Q: What does PET-OMat-S (machine-learned potential) give for IrCoSi$_4$ [R$\bar{3}$m, No. 166]?
A: The formation energy is -0.5 eV per atom.

Task: estimate the PBEsol result for Sr$_2$TiRuO$_6$ [I4/m, No. 87] (remark: doubtful: it includes the strain energy of another functional's geometry).
Answer: formation energy -2.6 eV per atom

Task: estimate the PBEsol result for AuMnSi [F$\bar{4}$3m, No. 216] (remark: doubtful: it includes the strain energy of another functional's geometry).
Answer: formation energy 0.1 eV per atom

Task: estimate the MACE-MPA-0 (machine-learned potential) result for Sc3GaO6 [R32] (R32 order with 50% unlike pairs).
Answer: formation energy -3.2 eV per atom